Calculated properties

According to PBEsol, cubic perovskite NbBaO3 has a formation energy from the elements of -2.96 eV per atom.
According to r2SCAN, AlPdO2 (#166) has a formation energy from the elements of -2.23 eV per atom.
According to r2SCAN, LaFeSi2 (Cmcm) has a magnetization M of 0.00 μ_B/atom.
According to r2SCAN, an interstitial S atom (S_{i}) in Hf3C2O (#12) (remark: with the framework broken) has an E_bind (single S interstitial) of -0.02 eV.
According to r2SCAN, an interstitial F atom (F_{i}) in monoclinic Al13Co4 (#12) has an E_bind (single F interstitial) of 2.73 eV, an effective volume of one added fluorine atom of 7.9 Å^3 and a change in total cell magnetisation on addition of one fluorine atom of 0.00 μB.
At the r2SCAN level, Hg16Cd15MoO16Se16 (P1) shows a maximum local magnetic moment of 0.84 μB, a Js of 0.00 T, an absolute spin polarisation at the Fermi level of 0.00 % and an energy gain of the FM state over the most stable alternative spin configuration of -4 meV per magnetic atom.
According to r2SCAN, a (010) slab of Mn5V3Ti4 (#38) has a work function φ of 4.05 eV.
At the the study of a defect (r²SCAN, against HSE06's band edges) level, interstitial Br in gamma-TeO2 (P212121) shows a ΔEf of the defect at midgap under optimal growth conditions for its formation of 2.84 eV and a formation energy of the interstitial with the Fermi level at midgap, referenced to the pure element of 1.76 eV.